compound	space group	system	functional	remark	top optical phonon [cm⁻¹]
Nb3GeN	Cmcm, #63	-	PET-OMat-S (machine-learned potential)	without LO-TO splitting	596
Al5InSbAs5	P3m1, #156	-	SevenNet-0 (machine-learned potential)	without LO-TO splitting	323
C15 Co2Zr	Fd-3m, #227	-	DFT-r2SCAN	without LO-TO splitting	305
AlGa2NAs2	P3m1, #156	-	SevenNet-0 (machine-learned potential)	without LO-TO splitting	632
TaNbAsP	Cm	-	SevenNet-0 (machine-learned potential)	without LO-TO splitting	328
Mo5Nb	Cmmm, #65	-	DFT-HSE06	without LO-TO splitting	282
SnZn8	I4/mmm, #139	-	DFT-PBEsol	without LO-TO splitting	169
ordered Sr6AgAl0.5In0.5	Cmmm, #65	-	MACE-MPA-0 (machine-learned potential)	without LO-TO splitting	159
C2H6Cd	P2_1/c, #14	at 6 GPa	HSE06+D3(BJ)	without LO-TO splitting	3234
CoCuAl2	Cmme	-	PET-OMat-S (machine-learned potential)	without LO-TO splitting	501
AlRe4W	F-43m, #216	-	MACE-MPA-0 (machine-learned potential)	without LO-TO splitting	253
WRh2Al3	P4/mmm	-	PET-OMat-S (machine-learned potential)	without LO-TO splitting	381